{"compound": "HCHO* → CH2* + O* on Ru(0001) at a DMBD precoverage of 1.3 nm⁻²", "system": "1.59 nm² cell, dmbd: 2,3-dimethylbutadiene", "method": "rev-vdW-DF2", "C–O distance in the transition state, breaking bond [Å]": 2.07, "imaginary frequency of the transition state (magnitude, rigid slab) [1/cm]": 412, "net Bader charge of the adsorbate at the transition state [e]": -0.91, "ZPE correction to the forward barrier [eV]": -0.08}
{"compound": "surface reaction CH3OH(ads) → CH3(ads) + OH(ads) on CO-covered Ir(111) (3.9 CO per nm²)", "system": "1.03 nm² of surface per periodic cell", "method": "rev-vdW-DF2", "C–O distance in the transition state, breaking bond [Å]": 2.14, "imaginary frequency of the transition state (magnitude, rigid slab) [1/cm]": 547, "net Bader charge of the adsorbate at the transition state [e]": -0.14, "ZPE correction to the forward barrier [eV]": -0.14}
{"compound": "CHCCHO* dissociation to CHCCH* + O* at the (100) surface of rhodium", "method": "rev-vdW-DF2", "C–O distance in the transition state, breaking bond [Å]": 2.08, "imaginary frequency of the transition state (magnitude, rigid slab) [1/cm]": 347, "net Bader charge of the adsorbate at the transition state [e]": -0.94, "ZPE correction to the forward barrier [eV]": -0.07}
{"compound": "CO* → C* + O* step on the Si-terminated NiSi2(111) surface at an Si precoverage of 15.6 atoms per nm²", "system": "1.15 nm² of surface per periodic cell", "method": "rev-vdW-DF2", "remark": "the barrier may be too high, as the path starts above the reactants' lowest state; the surface itself rearranges", "C–O distance in the transition state, breaking bond [Å]": 1.89, "imaginary frequency of the transition state (magnitude, rigid slab) [1/cm]": 385, "net Bader charge of the adsorbate at the transition state [e]": -3.22, "ZPE correction to the forward barrier [eV]": 0.01}